Calculated properties

Pb on Zn's site in zinc-blende ZnSe [F-43m] (charge 0, atom: Se with 3 Zn at 2.43 Å and 1 Pb at 2.85 Å, 2.9 Å from the defect) was studied in HSE06 ΔSCF on r2SCAN geometries (remark: such values missed their lab check, which had only other elements), where its Se 3d core-level shift relative to the perfect crystal equals -0.42 eV.

the elementary step SiH2I* → SiH2* + I* at the Si/Ti-terminated (0001) surface of Ti5Si3 was studied in r2SCAN+rVV10//rev-vdW-DF2 (remark: not checked against measurements; run without spin, with rev-vdW-DF2's change with spin added; the program warned about an electronic state), where its reaction energy at infinite separation of the adsorbed species equals -1.08 eV.

An unsupported nanowire of diameter 0.93 nm with its axis along [001], made of ZrSi2 [Cmcm] (wire stoichiometry Zr5Si10, 15 atoms in the 1D unit cell, temperature 300 K, axial current flow) was studied in DFT (r2SCAN) (remark: not checked against measurements; partly reconstructed from the ideal cut; magnetic here, unlike the bulk, perhaps spuriously; very sensitive to the Fermi level), where its ballistic Landauer conductance equals 1.62 G₀, its specific ballistic conductance Gb/A equals 0.183 ×10¹⁵ S/m², its ballistic conductance per area normalized to the bulk value equals 0.490, its σ/σ_bulk in the constant relaxation time approximation with τ = τ_bulk equals 0.358 and its relative contribution of the majority spin channel to the total ballistic conductance equals 44 %.

O vacancy near the amorphous Hf0.5Zr0.5O2/amorphous SiO2 interface (1.9 Å into the amorphous Hf0.5Zr0.5O2 from interface 1, total charge +1, reaction: H in the O vacancy → the vacancy + H on a nearby anion) was studied in DFT (r2SCAN) (remark: one path at one site in one model; the products have a lower arrangement; only H's modes are counted; not checked against measurements), where its ΔZPE of the forward barrier for H equals -0.062 eV, its zero-point energy contribution to the forward reaction barrier for deuterium equals -0.044 eV, its ΔE_ZPE,rev (H) equals -0.183 eV, its ΔE_ZPE,rev (D) equals -0.129 eV, its zero-point vibrational energy (ZPVE) correction to the energy of reaction, with H equals 0.121 eV and its ZPE correction to the reaction energy (D) equals 0.085 eV.

Within r2SCAN+rVV10 on rescaled PBEsol geometries, adsorbed atomic O on the (111) surface of Ir [Fm-3m] (unreconstructed, with the B step (close-packed, with a triangular microfacet), on the vicinal (332) surface with terraces 12.5 Å wide, one O per 8.1 Å of step, with O at the step, bonded to 2 Ir of the step's edge) (remark: not checked against measurements) is found to have a ΔE vs. lowest-energy terrace site of -0.65 eV.

Within DFT (r2SCAN), an In atom (with a share of the trapped electrons; neighbours O at 2.14, 2.18, 2.21 and 2.33 Å; nearest metal In at 2.94 Å; 1.91 Å from the defect) at an O vacancy (charge 0; the missing O was bonded to 2 In and 1 Zn; nearest metals In at 1.5 Å, In at 1.9 Å, Zn at 2.1 Å, Zn at 3.6 Å and In at 3.6 Å) in amorphous In-Zn oxide (In:Zn = 2:1) (remark: not checked against measurements; a learned potential made the glass; includes a lasting rearrangement of the glass; with the core hole its sign may differ) is found to have an initial-state ΔBE(In 1s) vs. the In mean in the defect-free film of 0.15 eV and an initial-state In 1s core-level shift (CLS) from the same atom's binding energy in the pristine structure of 0.10 eV.

An O atom (bonded to 1 In and 2 Ga; 3.71 Å from the defect) at an O vacancy holding one H (charge -1; as H on metal; the missing O was bonded to 1 In, 1 Ga and 1 Zn; nearest metals In at 1.6 Å, Zn at 1.9 Å, Ga at 2.1 Å, Ga at 3.1 Å and Ga at 3.3 Å) in amorphous In-Ga-Zn oxide (In:Ga:Zn = 1:2:1) was studied in HSE06 on r2SCAN geometries (remark: such values missed their lab check; a learned potential made the glass; it may ionize in a larger cell; metals trap two of the electrons, and in HSE06 such forms are almost never as stable as charge +1; includes a lasting rearrangement of the glass), where its C_Q(¹⁷O) equals -3.24 MHz.

Re on In's site in bixbyite In2O3 [Ia-3] (charge +4, on the In site with 6 O at 2.13 to 2.23 Å) was studied in DFT (r2SCAN) (remark: such values missed their lab check), where its initial-state ΔEB(O 1s) w.r.t. perfect crystal (avg. of 2 atoms at r = 1.8 Å from defect center, lower-valued of 2 site types at this r) equals 3.10 eV, its initial-state O 1s core-level binding energy shift relative to the pristine crystal, averaged over 2 atoms at 1.8 Å from the defect center (higher value of 2 inequivalent site types at that distance) equals 3.20 eV, its initial-state chemical shift of the O 1s binding energy with respect to the defect-free host, averaged over 2 atoms located 2.1 Å from the center of the defect equals 2.14 eV and its initial-state chemical shift of the O 1s binding energy with respect to the defect-free host, averaged over 2 atoms located 3.8 Å from the center of the defect equals 1.48 eV.

Within r2SCAN with half a core hole, the O atom (of those within 4 Å) whose 1s level changes most at an O vacancy (charge 0) in a-GaZnO (Ga:Zn = 5:1) (remark: such values missed their lab check; a learned potential made the glass; some sites include a lasting rearrangement of the glass) is found to have a normalized first moment of the O K-edge absorption spectrum over 528–548 eV (1 eV broadening, calibrated to the measured ZnO peak, 3-site average for O bound to 2 Ga) of 538.78 eV, a centroid of the O K-edge X-ray absorption spectrum from 528 to 548 eV, broadened by 1 eV, aligned to the experimental peak of ZnO and averaged over the 14 O sites coordinated by 2 Ga and 1 Zn of 539.10 eV, a normalized first moment of the O K-edge absorption spectrum over 528–548 eV (1 eV broadening, calibrated to the measured ZnO peak, 7-site average for O bound to 3 Ga) of 539.17 eV, a centroid of the O K-edge X-ray absorption spectrum from 528 to 548 eV, broadened by 1 eV, aligned to the experimental peak of ZnO and averaged over the 3 O sites coordinated by 3 Ga and 1 Zn of 539.24 eV, an average defect-induced shift in the oxygen K-edge absorption onset over 32 sites, each referenced to the same atom without the defect of -0.47 eV and a minimum signed shift among 32 sites of the O K-edge NEXAFS onset from that of the same atom in the defect-free cell of -1.32 eV.

the reaction H2* → 2 H* on Al-terminated γ-TiAl(110) precovered with 10.2 CH3 per nm² (slab cell with a surface area of 1.37 nm²) was studied in harmonic transition-state theory on optB88-vdW//rev-vdW-DF2 (remark: the same calculation in rev-vdW-DF2 missed its lab check on clean surfaces' barriers; the surface itself rearranges; the layer rearranges into a lower form than its reference; the layer has a lower arrangement that the search missed; counts from the reactant's rearranged layer; may include a further rebuilding of the surface), where its log10 of the forward rate coefficient in s⁻¹ at 200 °C equals -3.6, its log10 of the forward rate coefficient in s⁻¹ at 300 °C equals -1.3, its log10 of the forward rate coefficient in s⁻¹ at 400 °C equals 0.4 and its log₁₀(k_−1/s⁻¹), reverse step, per site with θ = 1 for each reacting adsorbate, T = 300 °C equals -10.5.

Within RPBE on rescaled rev-vdW-DF2 geometries, hydrogen replacing one host atom in the outermost plane of the ruthenium (10-11) surface (H at the vacancy edge, cost of creating the vacancy included) (remark: the same calculation in rev-vdW-DF2 missed its lab check on pure metals) is found to have a ΔE_sub for H replacing Ru, gas-phase ½ H2 and solid Ru references of 0.52 eV and an E_segr from a like site at 4.4 Å depth to this site (negative if exothermic) of -1.97 eV.

The point defect Pb_Mg in ordered Mg0.125Zn0.875Se [F-43m] (alloy with an ordered atomic arrangement) was studied in DD-RSH-CAM (remark: a further charge may be stable), where its highest thermodynamically stable charge state equals 2 e and its lowest stable charge state equals 0.00 e.

Within DFT (r2SCAN), CoSi [P213] (B20 structure, in tension along [110], other stresses relaxed) is found to have an interatomic distance for the most elongated Co–Co neighbor pair under 12.5% tensile strain of 3.059 Å, an interatomic distance for the most elongated Co–Co neighbor pair under 13.2% tensile strain of 3.094 Å and an interatomic distance for the most elongated Co–Co neighbor pair under 15% tensile strain of 3.222 Å.

Ni(tmeda)Cl2* + Al(C2H5)2* → Ni(tmeda)Cl* + Al(C2H5)2Cl* on Al-terminated NiAl(100) (tmeda: tetramethylethylenediamine) was studied in RPBE//rev-vdW-DF2 (remark: further bonds break past the saddle), where its transition-state energy relative to the separately adsorbed reactants equals 0.52 eV.

Within HSE06//r2SCAN+rVV10, (0001)-oriented GaN with OH (θ = 0.75) and H2O (θ = 0.25) preadsorbed on separate top Ga atoms, plus HF adsorbed at an areal density of 1.9 × 10¹⁴ cm⁻² (1.05 nm² slab cell) (remark: a rebuilt layer, which a real surface needn't reach; the polar slab has an unscreened field; the starting surface has a lower form) is found to have a LUMO level of the upper half of the slab relative to vacuum of -3.08 eV.

The band of the bend of OH bonded to Ga and In (the lower in wavenumber of 2 such; one mode per cell) at the reacting site before the step O-H* + Si(OEt)4 → O-Si(OEt)3* + EtOH on OH-terminated amorphous InGaZnO4 (6.9 OH nm⁻²) (1.2 nm² per periodic cell) was studied in rev-vdW-DF2 (remark: such values missed their lab check in r2SCAN+rVV10; one small patch, and a learned potential made the glass; less sure, as it couples to atoms that were held), where its harmonic normal-mode frequency equals 392 1/cm.

one palladium atom adsorbed on a 1T-phase PtS2 monolayer was studied in DFT-PBEsol (remark: the same calculation in r2SCAN+rVV10 missed its lab check on barriers), where its minimum activation energy for surface diffusion by hopping equals 0.108 eV.

silver (100) surface, bare before adsorption, with 18.1 × 10¹⁴ F atoms/cm² adsorbed (1.33 nm² slab cell) was studied in r2SCAN+rVV10 (remark: a rebuilt layer, which a real surface needn't reach), where its nbb,broken per simulation cell equals 104.

The reaction OH* + tBuOH → OtBu* + H2O (surface group's replacement) on anatase TiO2(001) surface hydroxylated with 4.7 singly coordinated (terminal) OH per nm² (in-plane supercell area 1.28 nm²) was studied in RPBE//r2SCAN+rVV10 (remark: not checked against measurements), where its adsorption energy before reaction (negative if bound) equals -0.28 eV, its reaction energy ΔE, separated reactants → separated products equals 0.15 eV, its product-complex energy relative to the separated reactants (products adsorbed, not yet desorbed) equals 0.58 eV and its desorption energy of the gas-phase product equals -0.43 eV.

Within ωB97X-D3(BJ), gaseous Mo(NH2NH)Br3 is found to have a total dipole moment of 6.43 D.

Within harmonic transition-state theory on optB88-vdW//rev-vdW-DF2, the splitting of adsorbed SiCl4 into adsorbed SiCl3 and one chlorine adatom on Si-terminated NiSi2(111) with silicon predeposited at an areal density of 13.0 atoms/nm² (slab cell with a surface area of 1.15 nm²) (remark: the same calculation in rev-vdW-DF2 missed its lab check on clean surfaces' barriers; the saddle is mainly another motion than the bond's breaking) is found to have a log10 of the forward rate coefficient in s⁻¹ at 200 °C of 6.9, a log10 of the forward rate coefficient in s⁻¹ at 300 °C of 7.8, a log10 of the forward rate coefficient in s⁻¹ at 400 °C of 8.5 and a log10 of the reactive sticking coefficient at 300 °C of -3.0.

Within rev-vdW-DF2, the band of the Si-N stretch of NH bonded to Hf and Si (mixed with the twist of NH2 bonded to Hf and Si; one mode per cell) at the reacting site after the step N-H* + N-Hf(NH2)3* → (N)2Hf(NH2)2* + NH3 (earlier: HfCl4 binds at N-H and loses Cl as HCl, then NH3 replaces the grafted group's Cl with NH2, releasing HCl (three times)) on β-phase Si3N4 (0001) surface with areal densities of 6.0 NH2/nm² and 6.0 NH/nm² (1.5 nm² per periodic cell) (remark: the product may have lower forms) is found to have an average length of the bonds undergoing the stretching vibration of 1.739 Å.

Within ωB97M-V/C-PCM//B3LYP-D4, the cleavage of the Ge–O bond of the germanium silicate cluster model GeF3-OSi(OH)3 by OH⁻ in water (1 M etchant, 3 more waters treated explicitly, associative channel, distinct from the lowest-lying path found) (remark: this method missed its lab check; rough, as a constrained structure stands in for a saddle) is found to have an activation free energy at 25 °C (largest rise from the reactants or any earlier minimum) of 45.9 kJ mol⁻¹.

a shorted capacitor of polar (Pca21) Hf0.5Zr0.5O2 (001) between W(110) electrodes (8 cation planes thick, ordered alloy, bcc W strained to fit the film, abrupt single-domain model, polarization counted from cubic fluorite, with V in place of all the outermost cations and 1/2 O added for each outermost cation at its top interface, polarized away from the top interface) was studied in r2SCAN+rVV10 (remark: the same calculation in HSE06 missed its lab check; sensitive to spin), where its electron injection barrier at the electrode from which the polarization points away equals 2.05 eV, its electron injection barrier at the electrode to which the polarization points equals 2.03 eV, its hole SBH at the interface on the tail side of the polarization vector equals 2.60 eV and its hole barrier Φh at the interface with positive bound polarization charge equals 2.62 eV.

Within harmonic transition-state theory on rev-vdW-DF2, TaI5(ads) → TaI4(ads) + I(ads) on Si-terminated TaSi2(10-12) at an I precoverage of 6.5 nm⁻² (slab cell with a surface area of 1.53 nm²) (remark: this method missed its lab check on clean surfaces' barriers; the surface itself rearranges; the search may have missed a lower arrangement of the layer; the barrier may be too low, as DFT didn't follow the whole path; may be too fast, as any rise to the separated fragments isn't counted) is found to have a log10(reaction probability per collision from the gas) at 300 °C, site blocking by the layer ignored of -9.7.

the gas-phase dissociative electron attachment e⁻ + Ti(NMe2)3(O2CH) → Ti(NMe2)3 + O2CH⁻ was studied in B2GP-PLYP-D3(BJ)//ωB97X-D3(BJ) (remark: not checked against measurements), where its thermodynamic threshold (T = 0 K) equals 1.82 eV.

AlN (10-10) slab with every top Al bonded to one OH and every top N to one H, after swapping 4.3 OH/nm² for Br (0.93 nm² slab cell) was studied in r2SCAN+rVV10 (remark: the starting surface has a lower form), where its surface-modification-induced change in vacuum level relative to the electrostatic potential at the slab center equals 1.04 eV.

Within DFT (r2SCAN), Mn at the Σ7 [-111] symmetric tilt boundary with a (321) boundary plane in bcc Mo (one solute per 0.93 nm² of boundary area) (remark: this method missed its lab check) is found to have a ΔE_seg for the most stable segregation site, bulk Mo substitutional reference (negative = attractive) of -0.54 eV.

Within DFT (r2SCAN), an O atom (of a hydroxyl; neighbours Ga at 2.15 Å (which has 5 O), In at 2.16 Å (5 O), In at 2.35 Å (6 O); H at 0.979 Å; 0.98 Å from the defect) at interstitial H (charge +1; as a hydroxyl; nearest metals Ga at 2.5 Å, In at 2.6 Å, In at 2.9 Å, Ga at 3.1 Å and Ga at 3.2 Å) in amorphous In-Ga oxide (In:Ga = 1:1) (remark: not checked against measurements; a learned potential made the glass; without the cell's charged background, about 0.2 eV higher per unit of positive charge; with the core hole its sign may differ) is found to have an initial-state ΔBE(O 1s) vs. the O mean in the defect-free film of 0.77 eV and an initial-state O 1s core-level shift (CLS) from the same atom's binding energy in the pristine structure of 1.57 eV.

Within DFT (r2SCAN), an O atom (bonded to 3 Ga and 1 Zn; 3.00 Å from the defect) at interstitial H (charge -1; as a hydroxyl; nearest metals Zn at 2.3 Å, Ga at 2.4 Å, Ga at 2.5 Å, Ga at 2.7 Å and Ga at 2.8 Å) in a-GaZnO (Ga:Zn = 2:1) (remark: not checked against measurements; a learned potential made the glass; metals trap two of the electrons; includes a lasting rearrangement of the glass; without the cell's charged background, about 0.2 eV higher per unit of positive charge; with the core hole its sign may differ) is found to have an initial-state ΔBE(O 1s) vs. the O mean in the defect-free film of 0.58 eV and an initial-state O 1s core-level shift (CLS) from the same atom's binding energy in the pristine structure of 0.15 eV.

Within HISS, F_O in amorphous Ga-Zn oxide (Ga:Zn = 1:1) (O site, originally CN = 3 with r(O–Ga) = 1.84, 1.89 Å and r(O–Zn) = 1.91 Å, EC − EF = 0, w.r.t. ½F2 and ½O2) (remark: a learned potential made the glass; not checked against measurements; one site in one model; includes a lasting rearrangement of the glass) is found to have an energy required to form the defect in charge state +1 of 0.15 eV.

Within DFT (r2SCAN), interstitial gallium diffusion in Ta5N6 [P63/mcm] is found to have a QB(Ga, TS) from Bader charge analysis of 1.22 e, a local magnetic moment on Ga in the transition state of 0 μB, a V_rel (saddle point) of 16.4 Å^3 and a d_min(Ga-N) at the TS of 1.89 Å.